First-principles data

Sr2YScCu4Zn4 (C2/m), on the lattice of Sr2YScAu4Zn4 | PBEsol | calculated band-gap energy 0.00 eV
Ti2Mn2Ir2AlGe (P-4m2) | HSE06 | atomic volume 13.3 Å^3/atom
tetragonal MgCd2Hg2Te5 (I-4m2), uniaxial [001] strain of -1% | PBEsol | E(ε) − E(0) 0.236 meV/atom | applied uniaxial stress (σ > 0 for tension) -0.212 GPa
hexagonal Zr6NiBi2 (P-62m) | PBEsol | D(E) averaged from about 0.2 eV below to about 0.2 eV above EF 0.773 states/eV per atom
Cs5AuO2S (P4/mmm) | MACE-MPA-0 (machine-learned potential) | elastic stiffness coefficient c44 5.20 GPa | Poisson's ratio (Voigt–Reuss–Hill average) 0.313 | polycrystalline longitudinal elastic wave velocity vl 2.678 km/s | S-wave velocity of the polycrystalline material 1.398 km/s | θD^el 138.5 K
trigonal MgZn2O3 (P3m1), uniaxial [11-20] strain of +1.2% | PBEsol (remark: doubtful) | static dielectric constant 8.6
Cd3Se2Te (P-3m1) | r2SCAN+rVV10 | D(E) averaged from about 0.2 eV below to about 0.2 eV above EF 0.173 states/eV per atom | Voigt–Reuss–Hill shear modulus 29.65 GPa | modulus of elasticity (Hill average) 77.50 GPa | Poisson's ratio (Voigt–Reuss–Hill average) 0.307 | polycrystalline longitudinal elastic wave velocity vl 3.882 km/s | S-wave velocity of the polycrystalline material 2.050 km/s
orthorhombic Hf4IrZn3 (Pmmm) | HSE06 | θD^el 263.8 K